First-principles data

At the r2SCAN level, the (001) surface of CaCo2Si2 [I4/mmm] (ending in half a plane of Ca over Si) shows a surface formation energy of 1.44 J/m2.
According to r²SCAN with HSE06 band edges, magnesium substituting for beryllium in B3 BeSe (in the growth that favours it most) has a formation energy with the Fermi level at midgap of 0.81 eV.
At the HSE06 level, a complex of calcium substituting for hafnium and aluminum substituting for hafnium in m-HfO2 (remark: the host may rearrange around Al_Hf–Ca_Hf(-1)) shows a metastable E(2-/-) - E_VBM of 2.01 eV and a metastable E_CBM - E(2-/-) of 3.68 eV.
According to r²SCAN+rVV10 with HSE06 band edges, arsenic substituting for sulfur in PtS2 [R-3m] (remark: further charges may be stable) has a zero-phonon transition energy for electron capture by the q = 0 defect of 1.20 eV, a relaxation energy E_rel (electron capture, initial charge 0) of 0.11 eV, a mean phonon energy of the q → q − 1 electron-capture transition with q = 0 of 22 meV, a S (Huang–Rhys, lower bound) for e⁻ capture at q = 0 of 4.9, a classical barrier for nonradiative electron capture in the 0 charge state of 2.73 eV and an emission maximum assuming radiative electron capture by a center of charge 0 of 1.09 eV.
At the r²SCAN with HSE06 band edges level, oxygen substituting for fluorine in Ba2CaF6 [Immm] (site 8l at 0 0.23 0.15, in the growth that favours it most) shows a formation energy with the Fermi level at midgap of 1.31 eV.
At the r²SCAN+rVV10 level, Sr3Ga2 [I4/mmm] shows an exfoliation energy (E_exf) of 48.4 meV/Å^2, an E_exfol/atom of 147 meV per atom, a Fermi-level DOS of the isolated layer of 0.57 per eV per atom, a single-layer work function Φ of 2.90 eV and a geometric thickness of one layer (without vdW radii) of 7.53 Å.
According to r²SCAN with HSE06 band edges, N on S's site in Ag2Al2TeS3 [C2] (site 2b at 0 0.74 0.5) has an E(-/0) - E_VBM of 0.22 eV and an E_CBM - E(-/0) of 2.38 eV.
At the r2SCAN level, the MnCo3Ga2(110) surface [Cmmm] (terminated by Mn over Co and, on the other side, terminated by Co over Ga, Co and Ga) shows a surface energy γ̄ (mean of top and bottom surfaces) of 2.23 J/m2 and an isotropic part of the mean tensile surface stress of 0.8 N/m.
At the HSE06 level, the (010) surface of Cd4Te3Se [Pmm2] (ending in CdTe over CdTe and CdTe, from the bulk band edges) shows an electron affinity (EA) of 4.35 eV.
According to PBE0, a complex of titanium substituting for aluminum and carbon substituting for aluminum in α-Al2O3 (remark: C_Al–Ti_Al(-3) has rearranged away from the named sites; the host may rearrange around C_Al(-3)) has an Eb for (C_Al-Ti_Al)^3- formed from C_Al^3- + Ti_Al^0 (isolated defects minus complex) of 1.45 eV.
At the r²SCAN+rVV10 level, TlPtSe [C2/m] shows a DOS at EF with SOC of 0.17 per eV per atom.
According to r²SCAN with HSE06 band edges, the silicon self-interstitial in olivine-type Mg2SiS4 [Pnma] (in the growth that favours it most) has a charge-state +4 formation energy (EF at the VB maximum) of -2.56 eV, a charge-state +3 formation energy (EF at the VB maximum) of -1.06 eV, a charge-state +2 formation energy (EF at the VB maximum) of -0.16 eV, a charge-state +1 formation energy (EF at the VB maximum) of 2.02 eV, a charge-state 0 formation energy (EF at the VB maximum) of 3.90 eV and a charge-state -1 formation energy (EF at the VB maximum) of 6.85 eV.
According to HSE06, interstitial H next to interstitial H in monoclinic ZrO2 [P21/c] has a defect magnetic moment μ in the q = +2 state of 0 μB, a defect magnetic moment μ in the q = 0 state of 0 μB and a defect magnetic moment μ in the q = -2 state of 0 μB.
According to r²SCAN with HSE06 band edges, Ta on W's site in Rb2WO4 [C2/m] (remark: further charges may be stable) has an E(-/0) - E_VBM of 2.53 eV and an E_CBM - E(-/0) of 3.65 eV.
At the r²SCAN+rVV10 level, the Sr2Ca2As2O(116) surface [I4/mmm] (terminated by half a layer of Ca over As, from the bulk band edges) shows an ionization potential of 3.30 eV.
At the r²SCAN with HSE06 band edges level, an antimony-on-selenium antisite in bytízite (Cu3SbSe3) (site 4c at 0.01 0.25 0.36, in the growth that favours it most) shows a charge-state 0 formation energy (EF at the VB maximum) of 1.36 eV and a charge-state -1 formation energy (EF at the VB maximum) of 1.47 eV.
In the lab, MgNb2O6 (Pbcn) shows a density of 4.99 g/cm³ (magnocolumbite). According to r2SCAN, MgNb2O6 [Pbcn] has an E_hull of 0.0 meV per atom, a cohesive energy Ec of 6.51 eV per atom and a calculated density of 4.98 g/cm³.
According to r2SCAN, the Sr5Cu2O8(101) surface [I4/mmm] (terminated by half a layer of O over 2 Sr, from the bulk band edges) has an electron affinity (EA) of 4.24 eV.
At the r2SCAN level, the (102) surface of ZnNi(CN)4 [P42/mcm] (ending in N (out of CN) over C (out of CN) and CN, from the bulk band edges) shows an electron affinity (EA) of 3.30 eV.
According to r²SCAN with HSE06 band edges, sulfur substituting for fluorine in YOF [Pnma] (remark: further charges may be stable) has a full width at half maximum of the emission band at 300 K for electron capture at charge 0 of 0.76 eV.
According to r2SCAN, the L10 MnGa(100) surface (terminated by half a layer of Mn over Ga) has a surface formation energy of 1.51 J/m2.
According to r²SCAN with HSE06 band edges, a missing zirconium atom in Mg4ZrN4 [P-1] (remark: further charges may be stable) has an unpaired electron number in the q = +4 state of 0.00, an unpaired electron number in the q = +2 state of 0.00, an unpaired electron number in the q = +1 state of 1, an unpaired electron number in the q = -3 state of 1 and an unpaired electron number in the q = -4 state of 0.00.
According to r²SCAN+U, the Mg2Ni3O8(110) surface [C2/m] (terminated by O over O and Mg) has a filled surface-state level above Ev of 0.55 eV, an unoccupied surface-state position below the conduction band edge of 0.27 eV and a mean of the two principal surface stresses (tension positive) of 1.2 N/m.
At the r2SCAN level, the Be3N2(110) surface [Ia-3] (terminated by Be6N4 over Be2N, from the bulk band edges) shows an electron affinity (EA) of 1.37 eV.